Relaxed structures from a DFT study of Mn substituting for Ti at the coincidence interface of C54 TiSi2(001) with bcc Ta(110)

They can include metastable forms and reference structures, such as a clean host or a free molecule. Learned potentials proposed many of the starting structures, and made any amorphous part.

A periodic cell (MnSi72Ta60Ti35, net moment 1.6 μB), relaxed in r2SCAN with the first 33 atoms held:
168
Lattice="7.1153 4.1324 0 -7.2 12.3972 0 -0.6965 -0.1469 22.2986" pbc="T T T"
Ta 2.035 4.507 18.835
Ta 0.564 1.54 19.219
Ta -2.115 6.433 19.221
Ta 0.659 7.025 19.24
Ta 3.507 7.469 19.218
Ta -0.79 9.544 19.167
Ta -2.353 11.867 19.162
Ta -3.794 14.383 19.241
Ta -1.022 14.981 19.207
Ta -0.773 4.052 19.287
Ta 4.842 4.965 19.277
Ta -3.633 8.828 19.296
Ta 0.491 12.584 19.294
Ta 2.095 10.055 19.424
Ta -5.242 11.346 19.424
Si 4.44 3.232 21.324
Si -0.367 5.791 21.334
Si -2.848 10.268 21.32
Si -0.292 11.151 21.319
Si 2.057 1.671 21.457
Si -0.278 2.968 21.527
Ti 2.036 4.512 21.451
Si 4.355 6.055 21.519
Si -3.042 7.256 21.472
Si 2.013 7.353 21.452
Si -0.079 14.169 21.454
Ti -0.282 0.277 21.595
Ti -2.762 4.611 21.595
Ti -0.439 8.493 21.567
Ti -2.695 12.928 21.564
Ti -5.122 8.642 21.68
Si 1.973 9.988 21.915
Si -5.097 11.433 21.916
Si 3.974 3.998 1.3
Si 1.482 5.324 1.291
Ti -0.863 6.709 1.333
Ti -0.881 15.015 1.312
Ti 1.57 2.571 1.398
Si -0.78 3.966 1.385
Si 6.235 5.364 1.37
Ti 3.885 6.751 1.393
Si 1.531 8.117 1.373
Si -0.934 9.451 1.369
Si -0.808 12.272 1.356
Si -3.277 13.604 1.379
Si -3.206 8.123 1.491
Si 3.898 9.464 1.525
Ti -3.168 10.839 1.539
Ti 1.422 10.88 1.518
Si -5.637 12.263 1.525
Si 1.456 13.598 1.469
Ti 3.909 2.616 3.514
Si 1.566 4.005 3.497
Si 6.312 3.991 3.494
Si -0.907 5.332 3.53
Si 3.846 5.323 3.489
Ti 1.511 6.71 3.487
Si -0.836 8.127 3.514
Ti -0.867 10.873 3.536
Si -0.922 13.62 3.479
Si 1.504 1.229 3.594
Ti -0.853 2.596 3.553
Ti -3.225 6.729 3.626
Si 3.926 8.111 3.594
Si 1.485 9.432 3.566
Ti -5.611 10.849 3.611
Si -3.228 12.282 3.588
Si 1.554 12.267 3.594
Si -3.263 9.452 3.655
Ti 0.328 4.63 5.643
Ti 5.067 4.681 5.626
Si 2.723 6.064 5.633
Si 0.311 7.428 5.609
Si -6.877 11.6 5.637
Ti 0.278 12.933 5.642
Si -2.082 14.272 5.617
Si 0.362 1.936 5.721
Si -2.097 3.276 5.728
Si 2.658 3.261 5.66
Si -4.465 7.44 5.724
Ti 2.698 8.813 5.724
Si 0.378 10.217 5.651
Si -2.119 11.508 5.705
Ti -4.474 12.896 5.713
Si -1.985 6.041 5.787
Ti -2.018 8.778 5.767
Si -4.383 10.177 5.779
Si 0.264 6.075 7.622
Si 0.148 14.386 7.646
Si 5.074 3.246 7.655
Si 2.739 1.926 7.828
Ti 2.534 4.689 7.798
Si 5.04 6.03 7.809
Si 2.56 7.34 7.837
Mn -4.219 8.749 7.792
Ti 0.358 8.871 7.772
Si 2.759 10.271 7.813
Si 0.274 11.556 7.794
Ti 0.336 0.519 7.864
Si 0.187 3.265 7.907
Si -1.918 10.222 7.898
Si -4.441 11.569 7.878
Ti -2.082 12.946 7.859
Ti -2.156 4.655 8.015
Si -1.978 7.345 8.02
Si -5.617 9.584 9.466
Si 3.957 3.874 9.591
Ti 0.626 7.034 9.844
Si 2.729 8.812 9.837
Ti -0.891 14.99 9.837
Ti 1.425 2.292 9.945
Ti 1.567 11.066 9.921
Ti 3.808 6.54 9.976
Ti -3.087 11.102 9.968
Si 6.047 5.207 10.085
Si -5.628 12.015 10.123
Si -0.605 12.398 10.069
Si -3.25 13.787 10.13
Si -0.891 3.877 10.217
Si -0.634 9.455 10.193
Si -1.933 6.246 10.306
Si -3.511 8.594 10.361
Si 1.846 4.766 10.452
Ta -5.827 9.794 12.017
Ta 4.185 3.554 12.085
Ta -2.912 4.798 12.199
Ta -1.441 7.897 12.246
Ta 1.341 8.575 12.151
Ta -0.157 10.99 12.25
Ta -4.42 12.861 12.249
Ta -1.463 2.397 12.294
Ta -0.105 5.493 12.254
Ta -7.239 12.331 12.27
Ta -1.619 13.43 12.268
Ta -4.318 7.258 12.367
Ta -2.984 10.266 12.439
Ta 1.353 3.07 12.473
Ta 2.728 6.093 12.465
Ta 0.62 1.398 14.63
Ta -0.787 3.956 14.61
Ta 2.074 4.499 14.62
Ta 4.905 5.031 14.569
Ta -2.217 6.413 14.595
Ta 0.62 7.027 14.576
Ta 3.516 7.591 14.623
Ta -3.706 8.879 14.642
Ta -0.828 9.464 14.611
Ta 1.997 10.004 14.623
Ta -5.157 11.322 14.572
Ta -2.294 11.938 14.622
Ta 0.578 12.484 14.571
Ta -3.71 14.389 14.556
Ta -0.887 14.943 14.573
Ta -1.502 2.424 16.922
Ta 1.31 2.915 16.858
Ta 4.191 3.508 16.867
Ta -2.918 4.933 16.909
Ta -0.101 5.495 16.884
Ta 2.803 6.08 16.852
Ta -1.51 7.945 16.894
Ta 1.337 8.563 16.919
Ta -5.851 9.864 16.944
Ta -3.022 10.402 16.907
Ta -0.125 11.004 16.906
Ta -7.3 12.32 16.888
Ta -4.464 12.835 16.915
Ta -1.61 13.449 16.871
Ta -4.403 7.392 16.959

A periodic cell (MnSi72Ta60Ti35, net moment 2.1 μB), relaxed in r2SCAN with the first 33 atoms held:
168
Lattice="7.1153 4.1324 0 -7.2 12.3972 0 -0.6965 -0.1469 22.2986" pbc="T T T"
Ta 2.035 4.507 18.835
Ta 0.564 1.54 19.219
Ta -2.115 6.433 19.221
Ta 0.659 7.025 19.24
Ta 3.507 7.469 19.218
Ta -0.79 9.544 19.167
Ta -2.353 11.867 19.162
Ta -3.794 14.383 19.241
Ta -1.022 14.981 19.207
Ta -0.773 4.052 19.287
Ta 4.842 4.965 19.277
Ta -3.633 8.828 19.296
Ta 0.491 12.584 19.294
Ta 2.095 10.055 19.424
Ta -5.242 11.346 19.424
Si 4.44 3.232 21.324
Si -0.367 5.791 21.334
Si -2.848 10.268 21.32
Si -0.292 11.151 21.319
Si 2.057 1.671 21.457
Si -0.278 2.968 21.527
Ti 2.036 4.512 21.451
Si 4.355 6.055 21.519
Si -3.042 7.256 21.472
Si 2.013 7.353 21.452
Si -0.079 14.169 21.454
Ti -0.282 0.277 21.595
Ti -2.762 4.611 21.595
Ti -0.439 8.493 21.567
Ti -2.695 12.928 21.564
Ti -5.122 8.642 21.68
Si 1.973 9.988 21.915
Si -5.097 11.433 21.916
Si 3.977 4.006 1.307
Si 1.484 5.325 1.295
Ti -0.863 6.711 1.333
Ti -0.874 15.025 1.314
Ti 1.573 2.58 1.398
Si -0.775 3.967 1.388
Si 6.234 5.369 1.375
Ti 3.886 6.752 1.396
Si 1.532 8.117 1.374
Si -0.93 9.454 1.365
Si -0.803 12.283 1.356
Si -3.272 13.617 1.382
Si -3.209 8.129 1.487
Si 3.901 9.461 1.521
Ti -3.16 10.85 1.533
Ti 1.426 10.884 1.517
Si -5.632 12.277 1.52
Si 1.465 13.604 1.469
Ti 3.914 2.625 3.522
Si 1.575 4.012 3.505
Si 6.323 4.002 3.508
Si -0.9 5.334 3.535
Si 3.845 5.329 3.505
Ti 1.517 6.713 3.491
Si -0.836 8.131 3.512
Ti -0.865 10.879 3.527
Si -0.913 13.63 3.486
Si 1.508 1.242 3.595
Ti -0.849 2.602 3.559
Ti -3.22 6.726 3.609
Si 3.931 8.113 3.599
Si 1.487 9.434 3.564
Si -3.258 9.462 3.636
Ti -5.613 10.868 3.597
Si -3.224 12.293 3.584
Si 1.555 12.271 3.589
Ti 5.08 4.694 5.643
Si 0.307 7.429 5.604
Si 0.368 10.221 5.647
Ti 0.309 12.961 5.645
Si -2.057 14.292 5.623
Si 0.372 1.942 5.726
Si -2.089 3.286 5.735
Si 2.673 3.281 5.674
Ti 0.334 4.641 5.655
Si 2.722 6.086 5.659
Si -4.447 7.431 5.691
Ti 2.693 8.808 5.729
Si -4.382 10.223 5.714
Si -2.092 11.547 5.709
Si -6.872 11.595 5.659
Ti -4.455 12.941 5.706
Si -1.984 6.042 5.787
Ti -2.021 8.788 5.754
Si 0.267 6.1 7.628
Si 5.139 3.248 7.668
Si 0.318 14.358 7.705
Si 2.75 1.931 7.847
Ti 2.539 4.705 7.816
Si 5.038 6.04 7.834
Ti -4.256 8.804 7.792
Ti 0.357 8.871 7.754
Si 2.749 10.291 7.838
Si 0.311 11.579 7.784
Ti 0.349 0.528 7.881
Si 0.198 3.277 7.913
Si 2.57 7.397 7.878
Si -1.9 10.249 7.88
Si -4.437 11.567 7.871
Ti -2.041 12.965 7.867
Ti -2.168 4.659 8.021
Si -2.011 7.34 8.022
Si 3.961 3.859 9.591
Si -5.624 9.535 9.637
Mn 1.498 11.128 9.805
Ti 0.688 7.038 9.852
Si 2.775 9.025 9.928
Ti -0.893 14.976 9.869
Ti 1.423 2.307 9.96
Ti 3.788 6.612 10.002
Ti -3.117 11.047 9.965
Si 6.05 5.218 10.085
Si -5.63 12.029 10.133
Si -0.627 12.337 10.061
Si -3.253 13.753 10.133
Si -0.891 3.852 10.222
Si -0.543 9.461 10.153
Si -1.882 6.195 10.295
Si -3.444 8.484 10.263
Si 1.876 4.771 10.469
Ta 4.173 3.525 12.089
Ta 1.366 8.549 12.149
Ta -5.852 9.847 12.122
Ta -2.873 4.779 12.24
Ta -1.458 7.892 12.207
Ta -1.457 2.386 12.307
Ta -0.091 5.495 12.254
Ta -4.362 7.204 12.266
Ta -0.169 10.96 12.25
Ta -7.249 12.334 12.281
Ta -4.427 12.861 12.269
Ta -1.618 13.403 12.27
Ta -3.004 10.243 12.426
Ta 1.357 3.067 12.49
Ta 2.741 6.078 12.496
Ta 0.616 1.396 14.641
Ta -0.783 3.958 14.622
Ta 2.071 4.497 14.632
Ta 4.904 5.024 14.58
Ta -2.217 6.415 14.581
Ta 0.617 7.025 14.575
Ta 3.518 7.588 14.643
Ta -3.716 8.863 14.609
Ta -0.833 9.453 14.589
Ta 2.01 10.006 14.596
Ta -5.162 11.319 14.591
Ta -2.3 11.922 14.617
Ta 0.567 12.461 14.568
Ta -3.713 14.382 14.566
Ta -0.89 14.932 14.587
Ta -1.504 2.425 16.93
Ta 1.305 2.915 16.865
Ta 4.192 3.501 16.87
Ta -2.917 4.937 16.91
Ta -0.099 5.502 16.89
Ta 2.802 6.081 16.861
Ta -4.402 7.388 16.948
Ta -1.513 7.947 16.884
Ta 1.338 8.566 16.911
Ta -5.855 9.854 16.945
Ta -3.024 10.392 16.904
Ta -0.125 10.997 16.9
Ta -7.303 12.316 16.894
Ta -4.465 12.829 16.921
Ta -1.613 13.439 16.874

A slab (MnSi72Ta60Ti35, net moment 1.7 μB), relaxed in r2SCAN with the first 33 atoms held:
168
Lattice="7.1153 4.1324 0 -7.2 12.3972 0 0 0 33.49" pbc="T T F"
Ta 2.035 4.507 12.971
Ta -0.79 9.544 13.303
Ta -2.353 11.867 13.297
Ta -1.022 14.981 13.343
Ta 0.564 1.54 13.354
Ta 3.406 1.986 13.377
Ta -0.773 4.052 13.422
Ta 4.842 4.965 13.412
Ta -2.115 6.433 13.356
Ta 0.659 7.025 13.376
Ta 3.507 7.469 13.354
Ta -3.633 8.828 13.431
Ta 0.491 12.584 13.43
Ta 2.095 10.055 13.56
Ta -5.242 11.346 13.56
Si 4.44 3.232 15.46
Si -0.367 5.791 15.47
Si -2.848 10.268 15.456
Si -0.292 11.151 15.455
Si 2.057 1.671 15.593
Ti 2.036 4.512 15.587
Si -3.042 7.256 15.608
Si 2.013 7.353 15.588
Si -0.079 14.169 15.589
Si -0.278 2.968 15.663
Ti 6.833 4.409 15.73
Si 4.355 6.055 15.655
Ti -0.439 8.493 15.702
Ti 4.353 8.743 15.731
Ti -2.695 12.928 15.699
Ti 1.993 12.774 15.815
Si 1.973 9.988 16.05
Si -5.097 11.433 16.051
Ta 1.314 2.972 6.508
Ta 4.163 3.527 6.512
Ta -0.099 5.486 6.513
Ta 2.75 6.041 6.508
Ta 5.59 6.573 6.518
Ta -1.557 7.955 6.532
Ta 1.311 8.522 6.531
Ta 4.16 9.089 6.517
Ta -2.995 10.424 6.543
Ta -0.142 10.983 6.543
Ta 2.704 11.54 6.54
Ta -4.448 12.887 6.529
Ta -1.58 13.453 6.53
Ta 1.274 14.001 6.538
Ta -0.181 16.454 6.515
Ta 0.605 1.456 8.72
Ta -0.818 3.963 8.709
Ta 2.032 4.506 8.686
Ta 4.882 5.051 8.707
Ta -2.239 6.445 8.747
Ta 0.606 7.007 8.72
Ta 3.459 7.557 8.721
Ta -0.834 9.474 8.749
Ta -2.303 11.934 8.747
Ta -3.742 14.402 8.718
Ta -0.898 14.964 8.743
Ta -3.698 8.911 8.771
Ta 2.022 10.036 8.767
Ta -5.159 11.373 8.764
Ta 0.56 12.497 8.77
Ta 1.278 2.922 10.995
Ta 4.162 3.523 11.012
Ta 6.998 4.078 11.043
Ta -0.098 5.49 11.017
Ta 2.787 6.09 10.993
Ta 5.591 6.574 11.049
Ta -1.533 7.944 11.043
Ta 4.183 9.069 11.049
Ta -1.605 13.463 11.036
Ta 1.333 8.558 11.071
Ta -3.012 10.414 11.061
Ta -0.126 10.993 11.063
Ta 2.705 11.528 11.111
Ta -4.469 12.851 11.068
Ta 1.272 14.013 11.108
Si 3.284 3.851 17.738
Si 0.792 5.184 17.739
Ti 0.882 2.433 17.824
Si -1.466 3.821 17.812
Si 5.545 5.214 17.805
Ti -1.557 6.555 17.763
Ti 3.197 6.6 17.83
Si 0.839 7.961 17.817
Si -1.628 9.286 17.814
Si -1.503 12.125 17.802
Si -3.969 13.457 17.813
Ti -1.572 14.865 17.753
Si -3.898 7.971 17.91
Si -6.336 12.117 17.943
Si 0.766 13.445 17.899
Si 3.202 9.306 17.953
Ti -3.857 10.689 17.955
Ti 0.726 10.725 17.956
Ti 3.237 2.467 19.946
Si 5.646 3.845 19.939
Si 0.886 3.864 19.937
Si 3.177 5.171 19.942
Si -1.613 13.468 19.941
Si 0.842 1.085 19.988
Si -1.591 5.176 19.957
Ti 0.835 6.561 19.96
Ti 5.583 6.584 19.969
Si -1.504 7.953 19.954
Si 3.242 7.958 20.021
Si -3.963 9.304 20.047
Si 0.788 9.278 20.013
Ti -1.559 10.708 19.981
Ti 3.193 10.707 20.031
Si -3.903 12.136 20.002
Si 0.84 12.112 20.036
Ti 0.813 14.841 20.018
Si -0.296 1.779 22.068
Si 2.004 3.151 22.079
Ti -0.333 4.538 22.093
Ti 4.421 4.515 22.083
Si 2.08 5.919 22.112
Si -0.387 7.244 22.137
Si 4.375 7.253 22.15
Ti -2.726 8.625 22.135
Ti 2.013 8.634 22.147
Si -5.081 10.037 22.143
Si -0.346 10.014 22.125
Si -2.792 11.387 22.123
Si 1.96 11.398 22.123
Ti -5.155 12.772 22.098
Ti -0.397 12.787 22.111
Si -2.742 14.171 22.099
Si -0.45 15.505 22.087
Si -2.668 5.905 22.152
Si 2.128 1.787 24.188
Si -0.329 3.124 24.167
Si 4.371 3.119 24.238
Ti 6.812 4.5 24.183
Si 4.478 5.873 24.24
Si 2.075 10.07 24.25
Si -0.388 11.404 24.235
Ti 2.037 4.534 24.29
Si -0.26 5.901 24.258
Si 2.027 7.226 24.309
Si -2.923 7.261 24.258
Ti -0.28 8.663 24.297
Si -2.719 10.007 24.294
Si -5.186 11.396 24.274
Ti -2.771 12.783 24.271
Ti 1.984 12.79 24.272
Si -0.345 14.181 24.256
Ti 4.393 8.613 24.361
Mn 0.831 2.34 26.025
Si -1.813 6.254 26.083
Si -1.368 3.365 26.334
Si 2.472 8.759 26.296
Si -1.416 12.066 26.334
Ti 3.329 6.26 26.422
Ti 0.535 7.047 26.43
Si -1.595 9.508 26.43
Ti 0.812 10.716 26.373
Ti -3.924 10.759 26.399
Si -6.322 12.178 26.425
Si -4.191 13.463 26.39
Ti -1.618 14.864 26.357
Si 3.115 3.512 26.463
Si 5.867 5.079 26.518
Si 0.735 13.497 26.45
Si -4.283 8.195 26.694
Si 1.11 4.624 26.873

A slab (MnSi72Ta60Ti35, net moment 1.7 μB), relaxed in r2SCAN with the first 33 atoms held:
168
Lattice="7.1153 4.1324 0 -7.2 12.3972 0 0 0 33.49" pbc="T T F"
Ta 2.035 4.507 12.971
Ta -0.79 9.544 13.303
Ta -2.353 11.867 13.297
Ta -1.022 14.981 13.343
Ta 0.564 1.54 13.354
Ta 3.406 1.986 13.377
Ta -0.773 4.052 13.422
Ta 4.842 4.965 13.412
Ta -2.115 6.433 13.356
Ta 0.659 7.025 13.376
Ta 3.507 7.469 13.354
Ta -3.633 8.828 13.431
Ta 0.491 12.584 13.43
Ta 2.095 10.055 13.56
Ta -5.242 11.346 13.56
Si 4.44 3.232 15.46
Si -0.367 5.791 15.47
Si -2.848 10.268 15.456
Si -0.292 11.151 15.455
Si 2.057 1.671 15.593
Ti 2.036 4.512 15.587
Si -3.042 7.256 15.608
Si 2.013 7.353 15.588
Si -0.079 14.169 15.589
Si -0.278 2.968 15.663
Ti 6.833 4.409 15.73
Si 4.355 6.055 15.655
Ti -0.439 8.493 15.702
Ti 4.353 8.743 15.731
Ti -2.695 12.928 15.699
Ti 1.993 12.774 15.815
Si 1.973 9.988 16.05
Si -5.097 11.433 16.051
Ta 1.314 2.972 6.508
Ta 4.163 3.527 6.512
Ta -0.099 5.486 6.513
Ta 2.75 6.041 6.508
Ta 5.589 6.573 6.518
Ta -1.557 7.955 6.532
Ta 1.311 8.522 6.531
Ta 4.16 9.089 6.517
Ta -2.995 10.424 6.543
Ta -0.142 10.984 6.543
Ta 2.704 11.539 6.54
Ta -4.447 12.887 6.53
Ta -1.579 13.453 6.53
Ta 1.274 14.001 6.539
Ta -0.18 16.454 6.515
Ta 0.605 1.456 8.72
Ta -0.818 3.963 8.709
Ta 2.032 4.507 8.686
Ta 4.882 5.051 8.708
Ta -2.239 6.445 8.747
Ta 0.606 7.007 8.72
Ta 3.459 7.557 8.721
Ta -0.834 9.474 8.749
Ta -2.303 11.934 8.747
Ta -3.742 14.402 8.718
Ta -0.898 14.964 8.743
Ta -3.698 8.911 8.771
Ta 2.022 10.036 8.767
Ta -5.159 11.373 8.764
Ta 0.561 12.497 8.77
Ta 1.278 2.922 10.995
Ta 4.162 3.523 11.012
Ta 6.998 4.079 11.043
Ta -0.098 5.489 11.017
Ta 2.787 6.09 10.994
Ta 5.591 6.575 11.049
Ta -1.533 7.944 11.043
Ta 4.183 9.068 11.049
Ta -1.605 13.463 11.037
Ta 1.332 8.558 11.07
Ta -3.013 10.414 11.061
Ta -0.126 10.993 11.063
Ta 2.705 11.528 11.111
Ta -4.468 12.851 11.069
Ta 1.272 14.013 11.108
Si 3.289 3.859 17.744
Ti 0.885 2.439 17.835
Si -1.462 3.815 17.821
Si 0.79 5.18 17.751
Si 5.542 5.217 17.816
Ti -1.559 6.547 17.76
Ti 3.198 6.595 17.837
Si 0.843 7.948 17.821
Si -1.626 9.276 17.805
Si -1.504 12.127 17.792
Si -3.963 13.472 17.809
Ti -1.564 14.873 17.754
Si -3.901 7.961 17.9
Ti -3.851 10.691 17.938
Si -6.33 12.133 17.944
Si 0.773 13.447 17.895
Si 3.199 9.294 17.955
Ti 0.724 10.716 17.955
Si -1.485 7.942 19.94
Si -1.611 13.471 19.928
Si 0.825 1.089 20.01
Ti 3.225 2.474 19.953
Si 0.898 3.867 19.968
Si 5.644 3.854 19.953
Si -1.577 5.168 19.965
Si 3.174 5.171 19.966
Ti 0.844 6.556 19.982
Ti 5.589 6.583 19.996
Si 3.25 7.949 20.039
Si -3.959 9.307 20.009
Si 0.794 9.271 20.017
Ti -1.551 10.701 19.955
Ti 3.2 10.703 20.025
Si -3.924 12.141 19.972
Si 0.834 12.112 20.022
Ti 0.8 14.848 20.007
Si -2.791 11.383 22.046
Si -0.29 1.79 22.13
Si 2.013 3.145 22.142
Ti -0.337 4.523 22.132
Ti 4.429 4.524 22.111
Si -2.665 5.877 22.144
Ti -2.733 8.606 22.071
Si -5.086 10.022 22.084
Si -0.349 10.016 22.142
Si 1.938 11.374 22.094
Ti -5.127 12.796 22.096
Ti -0.4 12.783 22.099
Si -2.73 14.196 22.058
Si -0.432 15.526 22.115
Si 2.068 5.897 22.159
Si -0.39 7.229 22.153
Si 4.374 7.261 22.171
Ti 2.004 8.63 22.159
Si -2.708 10.011 24.148
Si 4.411 3.083 24.239
Si -2.976 7.272 24.178
Si -5.157 11.361 24.186
Ti -2.739 12.776 24.156
Ti 1.965 12.778 24.198
Si -0.309 14.173 24.246
Si 2.158 1.745 24.28
Si -0.267 3.127 24.27
Ti 6.866 4.494 24.259
Si -0.287 5.875 24.282
Si 4.47 5.869 24.268
Si 1.99 7.259 24.311
Ti -0.335 8.652 24.334
Si 1.997 10.112 24.264
Si -0.438 11.418 24.258
Ti 2.046 4.527 24.392
Ti 4.343 8.645 24.408
Mn -3.884 10.688 26.006
Si -1.876 6.58 26.076
Si 2.295 8.857 26.31
Si -1.694 9.629 26.34
Ti 0.879 2.24 26.408
Si -1.405 3.407 26.364
Si 5.578 5.05 26.395
Ti 3.293 6.463 26.404
Ti 0.573 6.892 26.425
Ti 0.741 10.921 26.413
Si -6.072 11.967 26.402
Si -1.751 12.075 26.432
Si -3.899 13.234 26.427
Si 0.992 13.646 26.434
Ti -1.517 14.722 26.38
Si 3.468 3.703 26.474
Si -4.058 8.211 26.533
Si 1.467 4.642 27.101

A slab (MnSi72Ta60Ti35, net moment 2.7 μB), relaxed in r2SCAN with the first 33 atoms held:
168
Lattice="7.1153 4.1324 0 -7.2 12.3972 0 0 0 33.49" pbc="T T F"
Ta 2.035 4.507 12.971
Ta -0.79 9.544 13.303
Ta -2.353 11.867 13.297
Ta -1.022 14.981 13.343
Ta 0.564 1.54 13.354
Ta 3.406 1.986 13.377
Ta -0.773 4.052 13.422
Ta 4.842 4.965 13.412
Ta -2.115 6.433 13.356
Ta 0.659 7.025 13.376
Ta 3.507 7.469 13.354
Ta -3.633 8.828 13.431
Ta 0.491 12.584 13.43
Ta 2.095 10.055 13.56
Ta -5.242 11.346 13.56
Si 4.44 3.232 15.46
Si -0.367 5.791 15.47
Si -2.848 10.268 15.456
Si -0.292 11.151 15.455
Si 2.057 1.671 15.593
Ti 2.036 4.512 15.587
Si -3.042 7.256 15.608
Si 2.013 7.353 15.588
Si -0.079 14.169 15.589
Si -0.278 2.968 15.663
Ti 6.833 4.409 15.73
Si 4.355 6.055 15.655
Ti -0.439 8.493 15.702
Ti 4.353 8.743 15.731
Ti -2.695 12.928 15.699
Ti 1.993 12.774 15.815
Si 1.973 9.988 16.05
Si -5.097 11.433 16.051
Ta 1.314 2.972 6.508
Ta 4.163 3.527 6.512
Ta -0.099 5.486 6.513
Ta 2.75 6.041 6.508
Ta 5.59 6.573 6.518
Ta -1.557 7.955 6.532
Ta 1.311 8.522 6.531
Ta 4.16 9.089 6.517
Ta -2.995 10.424 6.543
Ta -0.142 10.984 6.543
Ta 2.704 11.539 6.54
Ta -4.448 12.887 6.529
Ta -1.579 13.453 6.53
Ta 1.275 14.001 6.538
Ta -0.18 16.454 6.515
Ta 0.605 1.457 8.72
Ta -0.818 3.963 8.709
Ta 2.032 4.507 8.686
Ta 4.882 5.051 8.708
Ta -2.239 6.445 8.747
Ta 0.606 7.007 8.72
Ta 3.459 7.557 8.721
Ta -0.834 9.474 8.749
Ta -2.303 11.934 8.747
Ta -3.742 14.402 8.718
Ta -0.898 14.964 8.743
Ta -3.698 8.911 8.771
Ta 2.022 10.036 8.767
Ta -5.159 11.373 8.764
Ta 0.561 12.497 8.77
Ta 1.278 2.923 10.995
Ta 4.162 3.523 11.012
Ta 6.998 4.079 11.043
Ta -0.098 5.489 11.016
Ta 2.787 6.09 10.993
Ta 5.591 6.574 11.049
Ta -1.533 7.944 11.042
Ta 4.183 9.069 11.049
Ta -1.605 13.463 11.036
Ta 1.333 8.558 11.071
Ta -3.012 10.414 11.061
Ta -0.126 10.993 11.063
Ta 2.705 11.528 11.111
Ta -4.469 12.851 11.068
Ta 1.272 14.013 11.108
Si 3.287 3.854 17.735
Si 0.791 5.183 17.743
Ti -1.569 14.867 17.749
Ti 0.884 2.435 17.828
Si -1.464 3.82 17.817
Si 5.546 5.217 17.805
Ti -1.558 6.552 17.764
Ti 3.198 6.6 17.83
Si 0.841 7.956 17.819
Si -1.629 9.281 17.81
Si -1.505 12.121 17.795
Si -3.966 13.461 17.811
Si -3.901 7.965 17.909
Si -6.335 12.123 17.943
Si 0.766 13.443 17.896
Si 3.2 9.303 17.955
Ti -3.858 10.687 17.951
Ti 0.724 10.72 17.956
Ti 3.229 2.471 19.942
Si 5.648 3.849 19.933
Si 0.889 3.864 19.948
Si 3.176 5.173 19.942
Si -1.609 13.466 19.925
Si 0.834 1.086 20
Si -1.588 5.177 19.966
Ti 0.833 6.56 19.969
Ti 5.587 6.584 19.977
Si -1.504 7.95 19.955
Si 3.245 7.951 20.027
Si -3.961 9.301 20.041
Si 0.785 9.274 20.014
Ti -1.555 10.703 19.97
Ti 3.194 10.703 20.035
Si -3.915 12.137 19.989
Si 0.841 12.112 20.03
Ti 0.812 14.842 20.009
Si -0.29 1.795 22.093
Si 2.013 3.148 22.111
Ti -0.333 4.521 22.106
Ti 4.426 4.527 22.078
Si 2.079 5.895 22.11
Si -0.388 7.251 22.144
Ti -2.736 8.617 22.127
Ti 2.011 8.638 22.144
Si -5.096 10.025 22.126
Si -0.347 10.009 22.143
Si -2.791 11.377 22.081
Si 1.942 11.38 22.117
Ti -5.141 12.784 22.105
Ti -0.404 12.776 22.102
Si -2.74 14.186 22.053
Si -0.44 15.516 22.076
Si -2.671 5.896 22.166
Si 4.378 7.263 22.155
Si 2.118 1.773 24.25
Si 4.388 3.111 24.197
Ti 6.831 4.495 24.188
Si -0.285 5.886 24.218
Si 4.494 5.87 24.243
Si -2.769 10.04 24.236
Si -0.431 11.398 24.247
Ti -2.755 12.802 24.176
Si -0.324 14.181 24.22
Si -0.302 3.126 24.252
Ti 2.05 4.529 24.329
Si 2.042 7.226 24.25
Si -2.926 7.271 24.267
Si 2.048 10.085 24.264
Si -5.162 11.389 24.251
Ti 1.97 12.771 24.252
Ti -0.329 8.648 24.358
Ti 4.367 8.628 24.398
Si -1.714 6.471 26.082
Mn 0.675 6.825 26.244
Si 2.274 8.77 26.289
Ti -1.565 14.81 26.344
Ti 0.876 2.328 26.398
Si -1.389 3.491 26.38
Si 3.382 3.693 26.416
Si 5.652 5.056 26.37
Ti 3.325 6.445 26.396
Si -1.685 9.623 26.37
Ti -3.955 10.746 26.4
Ti 0.747 10.781 26.39
Si -6.348 12.021 26.353
Si -1.576 12.177 26.361
Si -3.907 13.459 26.351
Si 0.771 13.511 26.408
Si -4.243 8.162 26.652
Si 1.408 4.71 27.057
